DFT results

At the DD-PBE0 on HSE06 geometries level, the B-H pair (B_Si–Hᵢ) in beta-Si₃N₄ (charge -1, spin 1/2, about C1 symmetry, nucleus: Si with 4 N at 1.73 to 1.76 Å, 2.57 Å from the atom with the most spin) (remark: this charge is never the stable one; the isotropic part lacks core polarization) shows a Fermi-contact hyperfine coupling a for silicon-29 of -3.11 MHz and an anisotropic ²⁹Si hyperfine constant b (A∥ = a + 2b) of -0.40 MHz.